Relaxed structures from a DFT study of N on O's site near the interface of amorphous HfO2 on amorphous SiO2

They can include metastable forms and reference structures, such as a clean host or a free molecule. Learned potentials proposed many of the starting structures, and made any amorphous part.

A periodic cell (Hf40NO149Si35, charge +1), relaxed in HSE06:
225
Lattice="11 0 0 0 11 0 0 0 24.3671" pbc="T T T"
O 7.019 3.694 0.071
Hf 8.041 7.364 0.105
Si 7.976 2.38 0.181
Hf 3.295 10.766 0.218
O 1.197 3.268 0.545
O 0.773 8.713 0.466
O 7.017 1.263 0.933
Hf 4.339 7.614 0.881
O 9.301 2.818 1.055
Hf 10.613 4.64 1.113
O 6.255 8.02 1.213
O 1.601 0.263 1.259
Hf 10.803 10.339 1.261
O 8.741 5.822 1.424
O 9.033 8.726 1.371
Hf 7.262 10.092 1.461
O 9.051 0.154 1.939
O 3.965 0.893 1.863
O 3.405 9.272 1.871
Hf 2.213 2.106 2.057
O 0.666 5.887 2.268
O 4.192 3.383 2.505
O 3.457 6.708 2.455
Hf 5.656 1.96 2.674
O 0.209 1.513 2.943
O 7.387 3.014 2.946
O 0.225 9.126 2.928
O 5.819 10.801 2.904
Hf 9.267 1.894 3.062
Hf 7.916 4.963 3.123
O 9.834 4.144 3.195
Hf 1.665 7.649 3.198
O 7.568 9.195 3.29
O 1.6 3.519 3.404
Hf 9.356 8.322 3.383
Hf 3.709 10.466 3.487
Hf 4.009 5.084 3.645
O 5.993 5.514 3.56
O 2.556 1.03 3.92
O 8.341 6.691 4.233
O 8.204 0.619 4.334
Hf 0.41 5.013 4.288
O 10.936 7.13 4.38
O 2.759 8.774 4.466
O 5.39 1.695 4.622
O 2.214 6.003 4.583
Hf 6.667 10.169 4.816
Hf 1.128 2.008 4.972
O 10.005 2.347 5.157
O 4.672 10.205 5.208
O 3.904 3.911 5.324
O 9.317 9.106 5.288
O 7.649 4.454 5.376
O 6.166 8.238 5.405
O 4.532 6.319 5.527
Hf 6.589 6.288 5.536
O 0.299 0.197 5.681
O 1.278 3.904 5.814
O 10.192 5.322 5.976
Hf 9.214 0.382 6.057
Hf 4.157 8.384 6.108
Hf 9.861 7.327 6.175
Hf 4.469 2.213 6.315
Hf 9.078 3.658 6.5
O 2.446 1.665 6.611
Hf 2.761 5.166 6.562
O 7.314 10.697 6.664
O 8.058 6.797 6.992
O 8.394 1.873 7.141
O 0.451 8.063 7.145
Hf 0.829 10.111 7.228
O 3.183 7.024 7.408
O 2.769 9.686 7.384
O 4.904 0.576 7.528
O 5.92 2.901 7.585
O 9.816 10.35 7.75
O 3.428 3.717 7.941
O 5.104 8.74 7.889
O 0.043 3.071 8.035
O 1.258 5.559 8.052
O 5.802 5.779 8.125
Hf 6.788 1.006 8.204
O 8.853 4.318 8.404
Hf 1.861 2.275 8.486
O 0.891 0.503 8.675
Hf 1.752 7.463 8.753
Hf 7.748 6.009 8.854
Hf 4.055 10.35 8.929
Hf 5.114 4.015 9.235
Hf 10.828 4.641 9.223
Hf 4.952 7.377 9.347
O 9.721 6.514 9.355
O 3.336 1.282 9.5
O 8.436 1.146 9.635
O 0.493 9.006 9.566
O 6.144 10.443 9.564
O 3.249 8.497 9.684
Hf 10.106 10.887 9.708
O 7.003 7.566 9.846
O 3.809 5.815 9.932
O 5.967 2.209 10.047
O 6.914 4.613 10.166
O 1.384 3.613 10.302
O 1.122 6.412 10.52
Hf 7.961 2.897 10.612
O 9.093 9.305 10.608
Hf 10.434 7.733 10.744
O 9.818 3.723 10.875
O 3.997 3.658 11.002
Hf 7.08 9.374 10.967
O 10.831 0.971 11.134
O 3.938 10.586 11.226
O 5.188 8.331 11.293
Hf 4.186 1.683 11.383
Hf 2.611 5.106 11.432
Hf 0.27 2.682 11.908
Si 4.194 9.296 12.157
O 7.341 10.87 12.185
O 2.364 1.917 12.33
N 9.633 6.798 12.437
O 7.836 2.418 12.465
O 10.857 7.665 12.777
O 5.418 1.541 12.895
O 2.884 8.707 12.917
O 1.01 4.397 13.023
O 3.49 5.913 13.007
Si 6.977 1.17 13.065
O 7.349 8.206 13.071
O 5.191 9.71 13.396
Si 8.486 7.172 13.654
Si 1.843 1.444 13.826
O 0.323 1.933 13.771
O 1.965 10.864 13.942
O 7.75 5.878 14.248
Si 6.15 8.667 14.158
O 9.645 4.122 14.304
Si 2.338 9.371 14.31
Si 4.331 6.025 14.373
O 5.367 7.293 14.396
Si 10.96 7.567 14.448
Si 0.234 4.535 14.482
O 7.394 0.908 14.598
O 5.072 4.597 14.594
O 0.407 6.111 14.849
O 9.412 7.882 14.801
O 2.795 2.149 14.895
O 1.005 8.668 14.867
Si 8.406 4.709 15.186
O 6.991 9.398 15.327
O 3.41 9.302 15.501
O 7.206 3.767 15.739
O 3.481 6.278 15.744
O 0.713 3.829 15.845
Si 7.646 10.854 15.77
Si 5.591 3.879 15.959
O 9.205 10.916 16.228
O 4.939 2.424 16.26
Si 3.392 1.974 16.382
O 9.137 5.362 16.46
O 3.09 0.481 16.881
O 0.312 1.405 16.874
Si 3.378 9.916 17
O 6.865 0.277 17.108
Si 0.904 2.909 17.151
O 5.059 4.787 17.206
Si 4.199 6.171 17.202
O 2.507 2.883 17.388
Si 9.994 0.648 17.452
O 5.309 7.316 17.462
O 4.797 9.815 17.669
O 2.389 9.037 17.916
Si 8.935 5.692 18.016
O 9.155 1.81 18.239
O 7.608 6.517 18.213
Si 6.175 10.348 18.21
O 3.082 6.448 18.337
O 0.178 3.438 18.503
O 10.188 6.566 18.505
Si 6.441 7.497 18.602
O 7.015 9.009 18.559
O 10.333 10.546 18.587
O 8.74 4.332 18.844
Si 2.603 7.858 19.017
Si 9.704 3.079 19.095
O 5.947 0.223 19.523
O 1.211 7.617 19.724
Si 10.676 7.235 19.882
O 5.91 7.101 20.08
Si 9.876 10.195 20.102
O 3.653 8.36 20.158
O 9.869 8.591 20.249
O 8.403 10.754 20.447
Si 6.999 0.501 20.696
O 9.674 2.819 20.704
O 7.191 2.087 20.793
O 10.485 6.158 21.08
Si 4.717 7.548 21.075
O 10.921 10.903 21.122
Si 8.343 2.835 21.633
O 3.926 6.28 21.687
O 7.811 4.31 22.005
O 6.311 10.98 22.049
O 5.388 8.498 22.228
Si 0.446 0.344 22.573
O 1.012 1.878 22.559
Si 10.684 6.585 22.631
O 1.048 7.516 22.555
O 5.201 4.23 22.651
O 2.602 4.117 22.775
Si 3.88 5.149 22.858
O 1.744 10.295 22.908
O 8.509 2.033 23.048
Si 6.114 9.723 23.003
Si 6.685 4.627 23.134
O 9.44 7.445 23.128
Si 1.973 2.807 23.493
O 6.779 6.159 23.542
Si 1.602 8.688 23.477
O 10.819 5.352 23.675
O 10.449 0.039 23.775
O 3.182 8.63 23.836
O 7.491 9.337 23.766
O 3.086 1.796 24.104
O 3.942 5.938 24.26
O 5.25 10.24 24.294

A periodic cell (Hf40NO149Si35, charge +1), relaxed in HSE06:
225
Lattice="11 0 0 0 11 0 0 0 24.3671" pbc="T T T"
O 7.018 3.698 0.069
Hf 8.042 7.364 0.106
Si 7.972 2.383 0.182
Hf 3.297 10.77 0.215
O 1.196 3.268 0.541
O 0.775 8.723 0.471
O 7.012 1.27 0.938
Hf 4.34 7.618 0.876
O 9.298 2.822 1.054
Hf 10.613 4.64 1.115
O 6.255 8.018 1.207
O 1.607 0.27 1.255
Hf 10.804 10.354 1.265
O 8.74 5.835 1.444
O 9.035 8.733 1.365
Hf 7.26 10.095 1.457
O 9.044 0.158 1.938
O 3.969 0.899 1.86
O 3.404 9.277 1.87
Hf 2.216 2.11 2.053
O 0.672 5.888 2.262
O 4.196 3.393 2.506
O 3.464 6.713 2.453
Hf 5.658 1.967 2.675
O 0.202 1.505 2.935
O 0.224 9.137 2.927
O 5.821 10.803 2.906
O 7.387 3.026 2.954
Hf 9.262 1.898 3.061
O 9.838 4.144 3.196
Hf 7.923 4.973 3.15
Hf 1.667 7.659 3.189
O 7.561 9.184 3.28
O 1.59 3.515 3.398
Hf 9.356 8.325 3.372
Hf 3.715 10.471 3.484
Hf 4.021 5.096 3.648
O 6.003 5.52 3.586
O 2.555 1.03 3.916
O 8.197 0.621 4.329
Hf 0.415 5.019 4.281
O 8.354 6.699 4.263
O 10.942 7.138 4.366
O 2.761 8.776 4.463
O 5.377 1.699 4.619
O 2.217 6.007 4.578
Hf 6.673 10.157 4.814
Hf 1.123 2.007 4.964
O 10.003 2.344 5.156
O 4.679 10.2 5.204
O 3.896 3.913 5.32
O 9.308 9.121 5.275
O 7.667 4.46 5.398
O 6.172 8.228 5.418
O 4.529 6.318 5.528
Hf 6.589 6.277 5.581
O 0.293 0.197 5.674
O 1.273 3.901 5.808
O 10.201 5.333 5.967
Hf 9.206 0.389 6.051
Hf 4.159 8.384 6.103
Hf 9.854 7.335 6.154
Hf 4.457 2.215 6.31
Hf 9.107 3.663 6.519
O 2.434 1.666 6.611
Hf 2.756 5.167 6.555
O 7.307 10.709 6.661
O 8.081 6.812 7.015
O 8.393 1.884 7.141
O 0.435 8.073 7.146
Hf 0.818 10.124 7.226
O 3.199 7.018 7.412
O 2.755 9.676 7.389
O 4.893 0.582 7.523
O 5.909 2.908 7.576
O 9.808 10.358 7.747
O 3.419 3.724 7.939
O 5.1 8.755 7.883
O 0.037 3.093 8.043
O 1.243 5.574 8.028
O 5.82 5.79 8.1
Hf 6.777 1.025 8.195
O 8.861 4.333 8.415
Hf 1.85 2.287 8.485
O 0.874 0.518 8.671
Hf 1.757 7.469 8.727
Hf 7.766 6.025 8.875
Hf 4.046 10.354 8.925
Hf 5.113 4.027 9.23
Hf 10.834 4.671 9.249
Hf 4.955 7.383 9.335
O 3.324 1.285 9.497
O 9.697 6.492 9.48
O 8.425 1.17 9.632
O 0.512 9.021 9.57
O 6.138 10.463 9.555
O 3.252 8.495 9.682
Hf 10.082 10.924 9.701
O 6.994 7.586 9.839
O 3.835 5.811 9.929
O 5.964 2.224 10.041
O 6.905 4.63 10.17
O 1.382 3.626 10.311
O 1.144 6.411 10.481
Hf 7.958 2.919 10.616
O 9.085 9.326 10.59
Hf 10.495 7.812 10.765
O 9.815 3.741 10.896
Hf 7.074 9.394 10.947
O 3.99 3.661 10.997
O 10.825 0.992 11.127
O 3.934 10.589 11.221
O 5.192 8.339 11.289
Hf 4.177 1.688 11.378
Hf 2.617 5.12 11.428
Hf 0.27 2.693 11.922
Si 4.19 9.299 12.151
O 7.335 10.874 12.184
O 2.361 1.916 12.333
O 7.825 2.426 12.465
O 9.519 6.805 12.483
N 10.773 7.645 12.743
O 5.41 1.544 12.89
O 2.882 8.704 12.911
O 1.013 4.405 13.039
O 3.503 5.916 13.004
Si 6.969 1.175 13.062
O 7.366 8.208 13.084
O 5.19 9.713 13.391
Si 8.456 7.169 13.712
Si 1.841 1.434 13.827
O 0.32 1.925 13.774
O 1.962 10.855 13.937
O 7.746 5.842 14.241
Si 6.147 8.677 14.157
O 9.658 4.127 14.302
Si 2.329 9.36 14.307
Si 4.342 6.024 14.372
O 5.381 7.293 14.393
Si 10.963 7.551 14.44
Si 0.249 4.539 14.507
O 7.388 0.912 14.596
O 5.081 4.594 14.592
O 2.792 2.138 14.898
O 0.412 6.101 14.906
O 9.4 7.809 14.859
O 1.006 8.657 14.876
Si 8.411 4.683 15.192
O 6.99 9.404 15.325
O 3.413 9.296 15.49
O 7.208 3.741 15.734
O 3.496 6.275 15.743
Si 7.645 10.861 15.77
O 0.714 3.803 15.857
Si 5.594 3.866 15.955
O 9.204 10.919 16.224
O 4.94 2.413 16.253
Si 3.394 1.961 16.383
O 9.127 5.334 16.471
O 3.096 0.469 16.883
O 0.32 1.386 16.888
Si 3.384 9.903 16.992
O 6.866 0.278 17.109
Si 0.911 2.891 17.165
O 5.066 4.775 17.204
Si 4.21 6.161 17.203
O 2.516 2.868 17.396
Si 9.994 0.638 17.456
O 5.324 7.302 17.463
O 4.805 9.799 17.656
O 2.395 9.025 17.909
Si 8.941 5.679 18.026
O 9.158 1.801 18.243
O 7.619 6.509 18.229
Si 6.177 10.34 18.206
O 3.093 6.44 18.338
O 0.186 3.421 18.517
O 10.198 6.551 18.507
Si 6.45 7.491 18.606
O 7.022 9.004 18.554
O 10.323 10.531 18.588
O 8.748 4.321 18.859
Si 2.609 7.85 19.014
Si 9.71 3.066 19.105
O 5.944 0.21 19.522
O 1.218 7.609 19.722
Si 10.683 7.225 19.881
O 5.916 7.104 20.084
Si 9.872 10.183 20.106
O 3.657 8.359 20.153
O 9.874 8.58 20.251
O 8.398 10.738 20.452
Si 6.995 0.491 20.695
O 9.676 2.802 20.713
O 7.191 2.077 20.788
O 10.492 6.152 21.084
Si 4.718 7.548 21.075
O 10.915 10.899 21.123
Si 8.339 2.826 21.634
O 3.925 6.28 21.682
O 7.809 4.302 22
O 6.303 10.978 22.048
O 5.385 8.496 22.232
Si 0.444 0.346 22.571
O 1.013 1.879 22.554
O 5.2 4.232 22.648
Si 10.682 6.586 22.633
O 1.047 7.518 22.56
O 2.6 4.12 22.773
Si 3.879 5.151 22.855
O 1.742 10.298 22.906
Si 6.112 9.722 23.004
O 8.501 2.027 23.05
Si 6.686 4.627 23.13
O 9.438 7.447 23.127
Si 1.972 2.809 23.489
O 6.785 6.159 23.535
Si 1.599 8.693 23.48
O 10.812 5.354 23.678
O 10.45 0.046 23.776
O 3.18 8.636 23.835
O 7.492 9.338 23.764
O 3.088 1.8 24.099
O 3.943 5.942 24.256
O 5.253 10.239 24.298

A periodic cell (Hf40NO149Si35, net moment 1 μB), relaxed in HSE06:
225
Lattice="11 0 0 0 11 0 0 0 24.3671" pbc="T T T"
O 7.01 3.69 0.056
Si 7.977 2.387 0.176
Hf 8.025 7.364 0.166
Hf 3.299 10.78 0.229
O 0.768 8.741 0.54
O 1.164 3.278 0.566
O 7.02 1.277 0.935
Hf 4.317 7.623 0.897
O 9.287 2.826 1.068
Hf 10.577 4.649 1.162
O 6.23 8.034 1.213
O 1.616 0.271 1.285
O 9.026 8.727 1.421
Hf 10.803 10.382 1.356
O 8.708 5.856 1.528
Hf 7.27 10.105 1.495
O 3.975 0.921 1.871
O 3.46 9.316 1.864
O 9.019 0.164 1.979
Hf 2.207 2.115 2.071
O 0.65 5.888 2.301
O 4.182 3.416 2.52
O 3.445 6.735 2.479
Hf 5.651 1.984 2.691
O 0.167 1.451 2.937
O 5.841 10.82 2.927
O 7.377 3.039 2.988
O 0.2 9.13 2.994
Hf 9.242 1.908 3.104
O 9.824 4.14 3.231
Hf 1.631 7.639 3.247
Hf 7.902 4.991 3.261
O 7.545 9.154 3.316
O 1.532 3.489 3.408
Hf 9.341 8.298 3.451
Hf 3.731 10.487 3.495
O 5.996 5.54 3.643
Hf 4.038 5.117 3.671
O 2.541 1.03 3.919
Hf 0.399 5.003 4.337
O 8.196 0.612 4.366
O 8.36 6.689 4.39
O 10.928 7.114 4.429
O 2.769 8.787 4.457
O 5.349 1.71 4.621
O 2.211 6.003 4.599
Hf 6.684 10.126 4.856
Hf 1.119 2.001 4.99
O 9.995 2.36 5.191
O 4.696 10.195 5.208
O 3.907 3.914 5.313
O 9.289 9.097 5.342
O 7.654 4.452 5.462
O 6.168 8.202 5.478
O 4.511 6.314 5.589
O 0.285 0.197 5.693
O 1.299 3.894 5.816
Hf 6.584 6.258 5.77
O 10.197 5.309 6.041
Hf 9.206 0.383 6.09
Hf 4.142 8.4 6.123
Hf 4.463 2.23 6.335
Hf 9.835 7.304 6.273
O 2.441 1.667 6.615
Hf 9.091 3.657 6.606
Hf 2.794 5.177 6.568
O 7.309 10.698 6.696
O 8.073 6.798 7.139
O 0.505 8.083 7.105
O 8.395 1.869 7.181
Hf 0.834 10.121 7.239
O 2.779 9.727 7.339
O 4.891 0.598 7.527
O 3.238 7.027 7.485
O 5.934 2.916 7.586
O 9.821 10.358 7.774
O 3.455 3.714 7.932
O 5.088 8.809 7.882
O 0.042 3.08 8.024
O 1.304 5.536 7.98
O 5.892 5.796 8.126
Hf 6.767 1.023 8.23
Hf 1.867 2.28 8.497
O 8.843 4.301 8.525
O 0.913 0.502 8.703
Hf 1.701 7.441 8.739
Hf 4.024 10.367 8.935
Hf 7.872 6.09 9.117
O 9.926 6.588 9.091
Hf 5.149 4.042 9.24
Hf 10.886 4.675 9.215
Hf 4.912 7.4 9.29
O 3.353 1.309 9.51
O 3.192 8.516 9.648
O 0.46 9 9.567
O 6.086 10.511 9.587
O 8.443 1.14 9.652
O 6.925 7.716 9.732
Hf 10.114 10.862 9.739
O 5.998 2.237 10.046
O 3.85 5.808 9.951
O 6.895 4.629 10.215
O 1.425 3.588 10.288
O 1.116 6.283 10.422
Hf 8.02 2.935 10.579
O 9.089 9.308 10.656
Hf 10.447 7.714 10.786
O 9.872 3.785 10.908
O 4.017 3.664 11.018
Hf 7.052 9.409 10.955
O 10.822 0.986 11.147
O 5.124 8.372 11.256
O 3.901 10.615 11.266
Hf 4.222 1.694 11.392
Hf 2.643 5.112 11.442
N 8.7 6.597 11.493
Hf 0.307 2.688 11.904
Si 4.165 9.315 12.182
O 7.34 10.881 12.196
O 2.391 1.927 12.347
O 7.897 2.429 12.434
O 0.341 7.594 12.504
O 5.465 1.585 12.905
O 7.225 8.172 12.891
O 2.87 8.718 12.946
O 1.028 4.397 13.031
O 3.515 5.919 13.036
Si 7.025 1.202 13.055
Si 8.29 6.935 13.13
O 5.178 9.703 13.424
Si 1.856 1.454 13.836
O 0.343 1.972 13.785
O 7.665 5.712 13.967
O 1.942 10.878 13.958
Si 0.01 7.501 14.064
O 9.394 7.612 14.108
Si 6.186 8.653 14.109
Si 2.21 9.355 14.3
O 9.675 4.19 14.389
Si 4.358 6.035 14.401
O 5.42 7.285 14.434
Si 0.277 4.564 14.507
O 7.472 0.933 14.585
O 5.071 4.592 14.627
O 0.448 6.146 14.793
O 0.818 8.698 14.766
O 2.818 2.136 14.913
Si 8.363 4.805 15.131
O 7.118 9.371 15.214
O 3.243 9.246 15.53
Si 7.71 10.83 15.715
O 7.233 3.812 15.755
O 3.547 6.299 15.796
O 0.745 3.87 15.888
Si 5.617 3.87 15.977
O 9.258 10.871 16.22
O 4.991 2.398 16.252
Si 3.444 1.956 16.386
O 8.899 5.711 16.361
O 0.36 1.39 16.841
O 3.177 0.468 16.91
O 6.877 0.206 17.035
Si 3.365 9.887 17
Si 0.955 2.891 17.152
O 5.057 4.73 17.247
Si 4.29 6.167 17.237
Si 10.057 0.61 17.43
O 2.556 2.863 17.393
O 5.513 7.198 17.465
O 4.832 9.689 17.564
Si 8.965 5.742 17.969
O 2.393 9.095 18.012
Si 6.176 10.295 18.142
O 9.193 1.746 18.218
O 3.21 6.531 18.383
O 0.238 3.364 18.529
O 10.301 6.485 18.476
O 8.799 4.263 18.562
O 7.76 6.536 18.607
O 7.041 9 18.573
O 10.425 10.536 18.585
Si 6.509 7.48 18.702
Si 9.722 3.05 19.029
Si 2.634 7.894 19.077
O 5.939 0.203 19.439
O 1.253 7.549 19.762
Si 10.707 7.192 19.87
O 5.857 7.145 20.139
Si 9.9 10.174 20.079
O 9.905 8.566 20.191
O 3.63 8.427 20.253
O 8.412 10.731 20.357
Si 6.997 0.453 20.622
O 9.609 2.88 20.645
O 7.17 2.039 20.771
O 10.468 6.161 21.103
Si 4.678 7.571 21.148
O 10.872 10.885 21.172
Si 8.297 2.835 21.603
O 3.873 6.291 21.716
O 7.731 4.299 21.962
O 6.328 10.892 21.966
O 5.371 8.461 22.329
Si 0.403 0.34 22.622
O 0.967 1.878 22.584
O 0.993 7.539 22.612
O 5.159 4.246 22.674
Si 10.631 6.602 22.658
O 2.555 4.125 22.79
Si 3.833 5.155 22.885
O 1.71 10.302 22.942
O 8.507 2.058 23.029
Si 6.122 9.723 23.021
Si 6.655 4.63 23.137
O 9.381 7.463 23.136
Si 1.929 2.814 23.515
Si 1.565 8.704 23.534
O 6.781 6.152 23.571
O 10.749 5.374 23.716
O 10.431 0.047 23.845
O 7.49 9.356 23.806
O 3.153 8.64 23.858
O 3.056 1.816 24.118
O 3.9 5.939 24.286
O 5.248 10.311 24.264

A periodic cell (Hf40NO149Si35, charge -1), relaxed in HSE06:
225
Lattice="11 0 0 0 11 0 0 0 24.3671" pbc="T T T"
O 7.011 3.694 0.042
Si 7.979 2.393 0.167
Hf 8.014 7.368 0.195
Hf 3.305 10.791 0.226
O 1.157 3.291 0.571
O 0.776 8.768 0.584
O 7.018 1.284 0.916
Hf 4.302 7.626 0.904
O 9.281 2.829 1.068
Hf 10.55 4.655 1.177
O 6.214 8.044 1.207
O 1.63 0.29 1.284
O 9.012 8.728 1.441
Hf 10.81 10.428 1.417
Hf 7.272 10.114 1.506
O 8.69 5.865 1.557
O 3.499 9.345 1.846
O 3.984 0.937 1.864
O 8.995 0.174 1.991
Hf 2.216 2.131 2.075
O 0.636 5.885 2.304
O 4.148 3.422 2.522
O 3.419 6.75 2.48
Hf 5.643 2 2.698
O 0.135 1.395 2.919
O 5.851 10.839 2.932
O 7.369 3.047 3.002
O 0.179 9.141 3.024
Hf 9.224 1.917 3.125
O 9.809 4.139 3.235
Hf 7.881 5.009 3.319
Hf 1.597 7.635 3.265
O 7.524 9.142 3.322
O 1.483 3.466 3.41
Hf 9.324 8.294 3.487
Hf 3.738 10.5 3.491
O 5.977 5.538 3.619
Hf 4.034 5.136 3.679
O 2.528 1.032 3.907
O 8.19 0.61 4.376
Hf 0.381 4.995 4.354
O 8.355 6.691 4.439
O 10.91 7.105 4.437
O 2.767 8.801 4.429
O 5.322 1.727 4.615
O 2.193 6.003 4.6
Hf 6.687 10.106 4.877
Hf 1.114 1.991 5.003
O 9.99 2.372 5.197
O 4.7 10.198 5.2
O 3.904 3.923 5.308
O 9.267 9.097 5.364
O 7.637 4.465 5.501
O 6.156 8.189 5.502
O 4.49 6.322 5.586
O 0.281 0.197 5.715
O 1.299 3.893 5.816
Hf 6.572 6.253 5.899
Hf 9.205 0.384 6.1
O 10.187 5.306 6.056
Hf 4.118 8.41 6.114
Hf 4.463 2.248 6.348
Hf 9.819 7.291 6.331
O 2.445 1.683 6.607
Hf 2.795 5.184 6.572
Hf 9.089 3.663 6.658
O 7.301 10.707 6.705
O 0.541 8.074 7.052
O 8.397 1.872 7.193
O 8.063 6.829 7.199
O 2.776 9.771 7.313
Hf 0.821 10.102 7.27
O 4.889 0.615 7.531
O 3.219 7.043 7.484
O 5.946 2.926 7.589
O 9.799 10.362 7.775
O 3.466 3.709 7.922
O 5.062 8.835 7.859
O 0.022 3.102 8.018
O 1.321 5.509 7.984
O 5.855 5.795 8.079
Hf 6.762 1.026 8.247
Hf 1.86 2.296 8.492
O 8.835 4.342 8.562
O 0.893 0.538 8.692
Hf 1.662 7.433 8.743
Hf 4.018 10.369 8.931
O 10.007 6.64 8.956
Hf 5.157 4.064 9.234
Hf 10.883 4.69 9.232
Hf 4.879 7.399 9.246
Hf 7.948 6.156 9.268
O 3.337 1.306 9.508
O 0.455 9.019 9.489
O 6.863 7.768 9.621
O 3.164 8.522 9.623
O 6.08 10.52 9.59
O 8.451 1.176 9.662
Hf 10.111 10.887 9.737
O 3.846 5.798 9.937
O 5.996 2.248 10.045
O 6.88 4.657 10.233
O 1.44 3.57 10.276
O 1.105 6.251 10.418
Hf 8.015 2.959 10.591
O 9.092 9.351 10.615
Hf 10.405 7.707 10.779
O 9.9 3.696 10.887
Hf 7.067 9.366 10.935
O 4.023 3.663 11.017
O 10.869 0.92 11.192
O 5.104 8.355 11.233
N 8.784 6.575 11.324
O 3.91 10.613 11.277
Hf 4.241 1.69 11.377
Hf 2.64 5.104 11.432
Hf 0.334 2.649 11.889
Si 4.186 9.308 12.185
O 7.336 10.863 12.169
O 2.416 1.915 12.351
O 7.891 2.418 12.436
O 0.429 7.692 12.437
O 7.225 8.127 12.82
O 5.468 1.565 12.906
Si 8.333 6.871 12.905
Si 7.028 1.176 13.037
O 1.05 4.383 13.001
O 3.522 5.933 13.014
O 2.893 8.729 12.966
O 5.216 9.665 13.423
Si 1.877 1.458 13.84
O 0.368 1.986 13.796
O 7.694 5.688 13.829
O 9.407 7.572 13.935
Si 0.022 7.516 13.969
O 1.944 10.885 13.987
Si 6.245 8.604 14.068
Si 2.201 9.354 14.303
O 9.694 4.191 14.385
Si 4.367 6.035 14.375
O 5.46 7.253 14.434
Si 0.292 4.575 14.469
O 7.494 0.899 14.564
O 5.049 4.577 14.604
O 0.463 6.162 14.711
O 0.8 8.697 14.747
O 2.844 2.143 14.914
Si 8.364 4.85 15.052
O 7.183 9.325 15.175
O 3.222 9.246 15.547
O 7.239 3.858 15.708
Si 7.739 10.79 15.685
O 3.55 6.31 15.768
O 0.773 3.907 15.867
Si 5.628 3.884 15.951
O 9.28 10.859 16.218
O 5.013 2.411 16.261
O 8.868 5.778 16.295
Si 3.463 1.969 16.387
O 0.367 1.417 16.816
O 3.191 0.483 16.922
O 6.888 0.161 16.997
Si 3.357 9.898 17.007
Si 0.966 2.918 17.125
O 5.067 4.751 17.22
Si 4.287 6.181 17.209
Si 10.075 0.625 17.413
O 2.565 2.88 17.385
O 5.501 7.217 17.459
O 4.822 9.691 17.577
Si 8.952 5.769 17.905
O 2.382 9.114 18.026
Si 6.179 10.291 18.128
O 9.197 1.756 18.194
O 3.2 6.539 18.354
O 0.24 3.383 18.503
O 8.804 4.275 18.468
O 10.28 6.503 18.456
O 7.745 6.531 18.581
O 7.029 8.997 18.593
O 10.466 10.574 18.587
Si 6.496 7.476 18.698
Si 9.716 3.075 18.986
Si 2.627 7.894 19.067
O 5.957 0.234 19.404
O 1.249 7.531 19.752
Si 10.695 7.199 19.856
O 5.846 7.124 20.133
Si 9.919 10.197 20.07
O 3.627 8.418 20.244
O 9.914 8.588 20.165
O 8.428 10.759 20.315
Si 7.01 0.466 20.596
O 9.588 2.929 20.604
O 7.168 2.05 20.767
O 10.45 6.186 21.102
Si 4.674 7.567 21.145
O 10.86 10.893 21.196
Si 8.294 2.861 21.588
O 3.861 6.294 21.717
O 7.714 4.319 21.947
O 6.354 10.872 21.928
O 5.372 8.463 22.315
O 0.95 1.886 22.597
O 0.961 7.56 22.639
Si 0.389 0.346 22.651
O 5.149 4.254 22.673
Si 10.602 6.617 22.666
O 2.541 4.131 22.784
Si 3.821 5.159 22.888
O 8.522 2.086 23.012
Si 6.129 9.726 23.007
O 1.697 10.309 22.959
Si 6.647 4.642 23.135
O 9.348 7.473 23.138
Si 1.918 2.824 23.523
O 6.771 6.159 23.579
Si 1.548 8.716 23.566
O 10.715 5.385 23.721
O 7.484 9.361 23.811
O 10.426 0.056 23.88
O 3.143 8.638 23.859
O 3.056 1.832 24.109
O 5.24 10.343 24.217
O 3.885 5.939 24.288
